Simulation summary

With DFT-PBEsol, we obtain for AgRh3 (space group Pm-3m) a B0 of 236 GPa. Calculations on the (001) surface of β-MoB (space group Cmcm) (9.2 Å film) with MACE-MPA-0 (machine-learned potential) yield an E_surf of 3.36 J/m^2. With PET-MAD-S 1.6 (machine-learned potential), we obtain for the (100) surface of In2AlAs3 (space group Imm2) (6.3 Å film) an E_surf of 0.70 J/m^2. Calculations on In2AlP2Sb (space group I4mm) with DFT-PBE yield a lattice parameter a of 3.708 Å and a c lattice constant of 20.67 Å. Calculations on the (11-20) surface of SnGeSi4 (space group P3m1) (8.1 Å film, hydrogen-capped) with DFT-r2SCAN yield a theoretical band gap of 1.41 eV. With SevenNet-0 (machine-learned potential), we obtain for BiTiO3 (space group R-3c) (remark: doubtful: it relaxed to a cell whose proportions differ from the given one's by over 8%) a V/N of 12.5 Å3/atom. With PBE+D3(BJ), we obtain for a two-dimensional crystal of Janus PtSSe (3 layers) (remark: doubtful) an electron work function of 5.59 eV. Calculations on HfZr (space group C2/m) with DFT-PBE yield a V/N of 22.9 Å3/atom. With DFT-PBE, we obtain for the point defect V_{Sn}^0 in Si3Sn (space group P-4m2) (under +1.6% of biaxial strain in the (001) plane, 32-atom cell) a mean radial displacement of the defect's first coordination shell (positive outward) of -0.401 Å and a maximum displacement of a host atom from its unrelaxed position of 0.586 Å. With DFT-r2SCAN, we obtain for a (0001) film of Fe3Sn (about 8 Å thick, with Si for the outermost Sn) a magnetization M of 1.95 μ_B/atom. Calculations on the (100) surface of orthorhombic Bi2Se3 (space group Pnma) (17.5 Å film) with PBE+D3(BJ) (remark: doubtful: it includes the strain energy of another functional's geometry) yield an E_surf of 0.31 J/m^2. Calculations on a sheet of In6Ga2Se3S5 with r2SCAN+D4 (remark: doubtful) yield an E_vac − E_CBM of 4.13 eV. With DFT-r2SCAN, we obtain for the (100) surface of NbCrN (space group P4/nmm) (7.5 Å film) (remark: doubtful: the cells may be in different spin or electronic states, so their differences needn't come from the stated change) a density of states within about 0.2 eV of the Fermi energy of 0.482 states/eV per atom. Calculations on a neutral O vacancy (next to 2 Ir and 1 Ru) in RuIrO4 (space group P-421m) (24-atom cell) with DFT-r2SCAN yield a mean radial displacement of the defect's first coordination shell (positive outward) of -0.145 Å and a maximum displacement of a host atom from its unrelaxed position of 0.244 Å. With DFT-PBE, we obtain for the (001) surface plane of NaCl-type tin antimonide (9.3 Å film) an E_surf of 0.30 J/m^2. Calculations on a (111)-cut slab of copper (Cu) (about 8 Å thick, with Au for the outermost Cu) with DFT-PBE yield a theoretical band gap of 0.00 eV. With DFT-r2SCAN, we obtain for the (100) surface plane of gallium(III) antimonide (GaSb) (space group I-4m2) (8.2 Å film) (remark: doubtful) an electron work function of 4.55 eV. Experimentally, GaSb (F-43m) has a work function of 4 eV (single crystal, (100) face, p-type). Calculations on the point defect Ag_{Ga}^0 in tetragonal AGS (32-atom cell, from the pure elements) with SCAN (remark: doubtful: it includes the strain energy of another functional's geometry) yield a formation energy of 3.12 eV. With DFT-PBEsol, we obtain for the (11-20) surface plane of TiNbCN (space group P3m1) (5.9 Å film) a nearest-neighbor distance averaged over all atoms of 2.029 Å, a film thickness (nucleus to nucleus) of 4.293 Å and a min. internuclear distance of 1.927 Å. Calculations on the point defect Ta_{Ti} in antiperovskite Ti3InC (space group Pm-3m) (16.7% Ta) with DFT-PBEsol yield a density of states within about 0.4 eV of the Fermi energy of 0.751 states/eV per atom. With DFT-PBE, we obtain for kesterite Ag2ZnSiSe4 a ΔEf of -0.39 eV per atom. With DFT-PBE, we obtain for Fe7Co5NiPt (space group Amm2) a magnetization M of 2.11 μ_B/atom. Calculations on Ba3Pd6P3SbAs2 (space group Cm) with LAK (remark: doubtful: it includes the strain energy of another functional's geometry) yield a mixing enthalpy with respect to P4mm BaPd2PAs and P4mm BaPd2PSb of 5.220 meV/atom. With DFT-PBE, we obtain for BST 50/50 (BaSrTi2O6) (space group R3m) a mean clamped-ion dielectric constant of 5.700, a long-wavelength refractive index n∞ averaged over polarisation directions of 2.387 and a Δn (ne − no) of -0.108. In experiments on Ba0.5Sr0.5TiO3 (alloy, Pm-3m), the electronic permittivity is 5.43 (298 K, square of refractive index, film deposited at 25% OMR, refractive index squared) and the refractive index is 2.45 (film, at 470 nm, 298 K).